Calculated properties

[r2SCAN] KCuF4 (space group Cmcm): density = 3.44 g/cm³, cohesive energy = 3.55 eV/atom
[HSE06] ordered Mg₀.₅Hg₀.₅F₂ (space group Cmmm): volume = 14 Å³ per atom
[r2SCAN] ScMoNi6 (space group Pmm2): bulk modulus = 201 GPa
[r2SCAN] LiCa₂Ir₃ (space group R-3m): magnetic moment = 0.2 μB per atom
[r2SCAN] RbNa2FeO2 (space group I4/mmm): largest atomic moment = 2.53 μB, magnetisation = 0.00 T, lead of parallel spins over the best other order = -13 meV per magnetic atom
[r2SCAN] MnCuZn₂Sb₂ (space group P-4m2): formation energy = -0.1 eV per atom
[the learned potential PET-OMATPES, at its own relaxed structure and not DFT's] Gd₈O₈Br₃ (space group P4/mmm): volume, as a learned potential alone relaxes it = 20.01 Å³ per atom, formation energy, as a learned potential alone relaxes it = -3.058 eV per atom, energy above rivals, as a learned potential alone relaxes it = 94 meV per atom
[HSE06] CaCuOBr (space group R-3m): calculated least direct gap = 3.88 eV
[r2SCAN+U] NaVO₂ (space group I4₁/amd): volume = 10 Å³ per atom
[r2SCAN+U] BaTiF₅ (space group Imma): formation energy = -3.8 eV per atom
[r2SCAN] Pd₆Tl₂B (space group Fm-3m): volume = 16 Å³ per atom
[r2SCAN+rVV10] Cs4BiSbCl12 (space group R-3m): formation energy = -1.7 eV per atom
[r2SCAN] Mn11Fe8CoB19 (space group P1): lead of parallel spins over the best other order = 35 meV per magnetic atom
[r2SCAN with independent particles and HSE06's gap, where absorption reaches 1 per μm] LiAlSeBr₂ (space group Cc), gap: HSE06, wavelength: 589, thickness: 500: photon energy at which absorption reaches 1 per μm = 4.79 eV
[r2SCAN+rVV10] Cs₉Bi₂Mn₂Cl₇ (space group I4/mmm): formation energy = -1.7 eV per atom
[r2SCAN] Yb2ScSi2 (space group P4/mbm): volume = 22 Å³ per atom